First-principles data

PET-OMAD-S (machine-learned potential) predicts that R8 silicon (space group R3̄, no. 148) (-0.5% [0001] uniaxial strain) has a lowest q = 0 optical phonon frequency ν_opt (minus sign if imaginary) of 95.39 1/cm.